1. single interstitial Rh atom in a-Si3N4, net charge 0, mean of per-cell minimum-energy sites: r²SCAN (remark: this method missed its lab check; a learned potential made the glass; the guest binds to a flaw of the glass in some cells) shortest Rh–X distance (X = any atom) 2.10 angstrom
2. interstitial Rh atom in amorphous hydrogenated silicon nitride, a-SiN:H, containing 20 at.% H, net charge -1, mean of per-cell minimum-energy sites: r²SCAN (remark: this method missed its lab check; the glass is a bond-switching model) shortest Rh–X distance (X = any atom) 1.61 angstrom
3. aluminum (Al) (space group No. 225), Rh_Al at the unstable stacking fault along the 1/6[11-2] slip path on (111): r²SCAN d_min(Rh–X) at the site nearest the fault plane, X = any neighboring atom 2.638 angstrom, distance between Rh and its closest neighboring atom, far from the fault 2.753 angstrom, defect relaxation volume away from the fault, in the bulk-like region -6.7 Å3
4. single interstitial Rh atom in a-HfO2, net charge 0, mean of per-cell minimum-energy sites: r²SCAN (remark: this method missed its lab check; a learned potential made the glass) shortest Rh–X distance (X = any atom) 2.15 angstrom
5. silicon (Si) (space group No. 227), substitutional Rh on the Si site at the 30° Shockley partial dislocation, Burgers vector 1/6⟨112⟩, line along ⟨110⟩, glide plane (111), core structure: glide set, with its core atoms paired along the line, one defect per 15.4 Å of line: r²SCAN nearest-neighbor distance of Rh in bulk, q = +1 2.33 angstrom, Löwdin atomic charge on Rh in the bulk (q = +1) 0.17 e
6. excess Rh atom in a SiC:H dielectric with 42% H, net charge -1, mean of per-cell minimum-energy sites: r²SCAN (remark: this method missed its lab check; the glass is a bond-switching model) shortest Rh–X distance (X = any atom) 1.77 angstrom
7. molybdenum (Mo) (space group No. 229), rhodium replacing molybdenum at the pure screw (1/2)⟨111⟩ dislocation, 1/2⟨111⟩ dislocation, line along ⟨111⟩, one defect every 8.1 Å along the dislocation: PBEsol nearest-neighbor distance of Rh at the dislocation core 2.65 angstrom, Loewdin partial charge of the rhodium atom at the dislocation core 0.14 e, separation between the most favourable binding site and the centre of the dislocation core 1.6 angstrom, Voronoi excess volume of its most favourable core site before segregation 3.3 %